Crystal, Symmetry, Case, Functional, Remark, Result
Al2SeS, "R3m, #160", -, PBE+D3(BJ), doubtful, c-axis lattice parameter 23.98 angstrom
Si3C2, Imm2, -, LDA, doubtful: it includes the strain energy of another functional's geometry, formation enthalpy 0.43 eV atom⁻¹
SnGeO4, "Cmmm, #65", +1.5% [001] uniaxial strain, PBE, -, frequency of the lowest Γ-point optical mode (negative values denote imaginary frequencies) 65.49 1/cm
CuSb2GaTe5, "P3m1, #156", "(0001) biaxial strain, ε_∥ = +3.6%, ε_⊥ = 0", PBE+D3(BJ), -, mean distance to the closest neighbouring atom 2.939 angstrom; shortest Te–neighbor distance in the first coordination shell 2.796 angstrom; largest Te–ligand distance in the first coordination shell 3.169 angstrom